{"compound": "Tl3Cu2SnBr9", "space_group": "P-3m1, trigonal", "method": "r2SCAN+rVV10", "DOS at E_F with SOC [per eV per atom]": 0.28}
{"compound": "Fe5Pd6Au", "space_group": "Immm, orthorhombic", "method": "DFT-r2SCAN", "DOS at E_F with SOC [per eV per atom]": 0.58}